1. Mo vacancy near the amorphous SiO2/monolayer MoS2 interface, 3.1 Å into the monolayer MoS2 from interface 2, at a site bonded to 6 S: TASK (remark: one site in one model; one charge is only metastable; includes a wider rearrangement of the stack; the carrier is trapped on other atoms nearby; not converged with the cell's size; the same calculation in HSE06 missed its lab check) Fermi level at the +1/0 charge-state crossover, relative to the monolayer MoS2 VBM -0.10 eV
2. a Mo vacancy near the interface of amorphous HfO2 on monolayer MoS2, 3.0 Å into the monolayer MoS2 from interface 1, at a site bonded to 6 S: HSE06+D3(BJ) (remark: one site in one model; includes a wider rearrangement of the stack; the carrier is trapped on other atoms nearby; not converged with the cell's size; this method missed its lab check) Fermi level at the +1/0 charge-state crossover, relative to the monolayer MoS2 VBM 1.37 eV, (+1/0) transition level below the conduction band minimum of monolayer MoS2 0.75 eV, ε(+1/0) − E_VBM, a-HfO2 2.19 eV, thermodynamic transition level (+1/0), energy below the conduction band minimum of amorphous HfO2 3.37 eV, Fermi level at the 0/-2 charge-state crossover, relative to the monolayer MoS2 VBM 1.54 eV, (0/-2) transition level below the conduction band minimum of monolayer MoS2 0.58 eV